{"compound": "K2SnSi3O9·H2O", "space_group": "P21/c", "method": "G₀W₀@r²SCAN (with r²SCAN's spin-orbit coupling added)", "theoretical least direct gap by G0W0 with spin-orbit coupling [eV]": 7.61, "theoretical excess of the least direct gap over the band gap by G0W0 with spin-orbit coupling [eV]": 0.07}